{"compound": "CuNbO3", "space_group": "P21/c", "method": "DFT-PBEsol", "v_L (polycrystal) [km/s]": 6.455, "polycrystalline transverse sound velocity [km/s]": 2.881, "Debye characteristic temperature from elastic data [K]": 436.5}
{"compound": "Mn4AgC2As", "space_group": "P-6m2", "method": "PBEsol+SOC", "remark": "doubtful", "DOS within ~0.2 eV of E_F [states/eV per atom]": 0.533}